DFT results

With r2SCAN+rVV10, we obtain for Sb-121 Mossbauer data on trigonal RbPuAu2Sb2 [P-3m1, no. 164] an isomer shift against InSb (Sb) of 1.02 mm/s, a quadrupole coupling (Sb) of 10.78 mm/s, a field gradient Vzz (Sb) of -24.6 ×10²¹ V/m² and a field gradient's asymmetry (Sb) of 0.05.
With DFT (r2SCAN), we obtain for Sb-121 Mossbauer data on cubic MnFeSb [F-43m, no. 216] an isomer shift against InSb (Sb) of 2.15 mm/s and a quadrupole coupling (Sb) of 0.00 mm/s.
With DFT (r2SCAN), we obtain for the 121Sb Mössbauer spectrum of Ba12Pd6Sb [Im-3] an isomer shift against InSb (Sb) of 0.61 mm/s, a quadrupole coupling (Sb) of -0.21 mm/s, a field gradient Vzz (Sb) of 0.48 ×10²¹ V/m² and a field gradient's asymmetry (Sb) of 0.00.
Calculations on Sb-121 Mossbauer data on monoclinic Tl3CeSb2S6 [C2/m, no. 12] with r2SCAN+rVV10 yield an isomer shift against InSb (Sb) of -8.52 mm/s, a quadrupole coupling (Sb) of 0.49 mm/s, a field gradient Vzz (Sb) of -1.13 ×10²¹ V/m² and a field gradient's asymmetry (Sb) of 0.38.
Calculations on Sb-121 Mossbauer data on tetragonal Na2Ti2Sb2O [I4/mmm, no. 139] with DFT (r2SCAN) yield an isomer shift against InSb (Sb) of 1.05 mm/s, a quadrupole coupling (Sb) of 2.41 mm/s, a field gradient Vzz (Sb) of -5.50 ×10²¹ V/m² and a field gradient's asymmetry (Sb) of 0.54.